BiTeSe4 (space group P2/m) was studied in rVV10 (remark: without LO-TO splitting), where its maximum zone-center phonon frequency (no LO-TO splitting) equals 189 cm-1.
Ga2S2Te (space group R-3m) was studied in DFT (LDA) (remark: without LO-TO splitting), where its maximum zone-center phonon frequency (no LO-TO splitting) equals 318 cm-1.
Y3Ir2NiAl3 (space group P-62m) was studied in MACE-MPA-0 (machine-learned potential) (remark: without LO-TO splitting), where its maximum zone-center phonon frequency (no LO-TO splitting) equals 277 cm-1.
Within DFT-PBEsol, RhPtGe (space group F-43m) (remark: without LO-TO splitting) is found to have a maximum zone-center phonon frequency (no LO-TO splitting) of 248 cm-1.
Y2PtAs2 (space group P63mc) was studied in DFT-r2SCAN (remark: without LO-TO splitting), where its maximum zone-center phonon frequency (no LO-TO splitting) equals 230 cm-1.
SnPtS2Se2 (space group Cm) was studied in PET-MAD-S 1.6+D3(BJ) (machine-learned potential) (remark: without LO-TO splitting), where its maximum zone-center phonon frequency (no LO-TO splitting) equals 307 cm-1.
Within SevenNet-0 (machine-learned potential), ordered PbS0.25Se0.5Te0.25 (space group P4/mmm) (remark: without LO-TO splitting) is found to have a maximum zone-center phonon frequency (no LO-TO splitting) of 166 cm-1.
SrSnS2 (space group P21/m) was studied in PET-OMat-S (machine-learned potential) (remark: without LO-TO splitting), where its maximum zone-center phonon frequency (no LO-TO splitting) equals 231 cm-1.
MgLa2NbO6 (space group R-3) was studied in SevenNet-0 (machine-learned potential) (remark: without LO-TO splitting), where its maximum zone-center phonon frequency (no LO-TO splitting) equals 634 cm-1.
BaAl2S4 (space group P4/nbm) was studied in SevenNet-l3i5+D3(BJ) (machine-learned potential) (remark: without LO-TO splitting), where its maximum zone-center phonon frequency (no LO-TO splitting) equals 495 cm-1.
Within SevenNet-l3i5 (machine-learned potential), VFePt2 (space group Pmmn) (remark: without LO-TO splitting) is found to have a maximum zone-center phonon frequency (no LO-TO splitting) of 217 cm-1.
La3Au4Sn2 (space group C2/m) was studied in DFT-PBEsol (remark: without LO-TO splitting), where its maximum zone-center phonon frequency (no LO-TO splitting) equals 172 cm-1.
Within DFT-PBEsol, LaAuAs (space group P3m1) (remark: without LO-TO splitting) is found to have a maximum zone-center phonon frequency (no LO-TO splitting) of 193 cm-1.
Within DFT-PBEsol, ordered Hf0.5Zr0.5B2 (space group P6/mmm) (remark: without LO-TO splitting) is found to have a maximum zone-center phonon frequency (no LO-TO splitting) of 810 cm-1.
Cs2LaAgI6 (space group P-3m1) was studied in MACE-MPA-0 (machine-learned potential) (remark: without LO-TO splitting), where its maximum zone-center phonon frequency (no LO-TO splitting) equals 138 cm-1.
Y2IrNi (space group P21/m) was studied in DFT-PBEsol (remark: without LO-TO splitting), where its maximum zone-center phonon frequency (no LO-TO splitting) equals 193 cm-1.
RuCo2Ni2Al5 (space group P4mm) was studied in MACE-MPA-0 (machine-learned potential) (remark: without LO-TO splitting), where its maximum zone-center phonon frequency (no LO-TO splitting) equals 363 cm-1.
CdGaSbTe (space group R3m) was studied in DFT-PBEsol (remark: without LO-TO splitting), where its maximum zone-center phonon frequency (no LO-TO splitting) equals 207 cm-1.
Cd6Se5Te (space group P31m) was studied in PET-OMAD-S (machine-learned potential) (remark: without LO-TO splitting), where its maximum zone-center phonon frequency (no LO-TO splitting) equals 191 cm-1.
Within PET-OMat-S (machine-learned potential), Pt2Pd2Ni5 (space group C2/m) (remark: without LO-TO splitting) is found to have a maximum zone-center phonon frequency (no LO-TO splitting) of 242 cm-1.
FeTa2O6 (space group C2/m) was studied in MACE-MPA-0 (machine-learned potential) (remark: without LO-TO splitting), where its maximum zone-center phonon frequency (no LO-TO splitting) equals 843 cm-1.
PtCu5 (space group P2/m) was studied in PET-OMAD-S (machine-learned potential) (remark: without LO-TO splitting), where its maximum zone-center phonon frequency (no LO-TO splitting) equals 260 cm-1.
TaNb3Mo (space group P-1) was studied in MACE-MPA-0 (machine-learned potential) (remark: without LO-TO splitting), where its maximum zone-center phonon frequency (no LO-TO splitting) equals 212 cm-1.
Mn5Ga6 (space group Immm) was studied in SevenNet-l3i5 (machine-learned potential) (remark: without LO-TO splitting), where its maximum zone-center phonon frequency (no LO-TO splitting) equals 260 cm-1.